Simulation summary

| Formula | Case | Theory | Remark | Result |
|---|---|---|---|---|
| the aqueous cleavage of the Si-N bond of SiH(OH)2-NHSiH3 (a cluster model of silicon nitride) by HF | 3 further explicit waters, etchant at 1 mol/L, an alternative to the lowest path found, associative path | r2SCAN-D4/SMD//B3LYP-D4 | this method missed its lab check; ωB97M-V's Si-N barriers are far below those from measured etch rates | ΔG‡ at 25 °C (maximum rise in G from the reactants or any prior minimum) 52.9 kJ/mol |
| SiH3SiH2* dissociation into SiH3* and SiH2* on Cu(111) | - | harmonic transition-state theory on RPBE//rev-vdW-DF2 | - | log10 of the rate constant of the forward reaction in s⁻¹ at 200 °C 11.3; log10 of the rate constant of the forward reaction in s⁻¹ at 300 °C 11.6; log10 of the rate constant of the forward reaction in s⁻¹ at 400 °C 11.8; lg(k_rev/s⁻¹) at 300 °C, site-normalised, unit coverages 11.2 |
| aqueous species TaOCl2(OH)3²⁻ | octahedrally coordinated, singlet spin state | ωB97M-V/SMD//B3LYP-D4 with 12 explicit outer waters | - | total IAO charge of the explicit outer hydration shell -0.42 e |
| Al-terminated Al3Ta(110) slab with Ta substituted at one Al site 1.1 Å below the surface | - | rev-vdW-DF2 | - | Ta z-coordinate relative to the top atoms of the clean slab (positive towards vacuum) -1.22 Å; Ta displacement from the ideal lattice site 0.17 Å; closest tantalum–aluminum contact distance 2.77 Å; Ta-to-nearest-Ta distance 2.80 Å; Bader net atomic charge Q(Ta) -0.14 e; maximum atomic displacement d_max in the host 0.09 Å |